{"formula": "Rb4Cd4O2SeS3", "sg": "P1", "xc": "HSE06", "formation energy referenced to the C2/m phases of Rb2Cd2OSe2 and Rb2Cd2OS2 [meV per atom]": 1.569}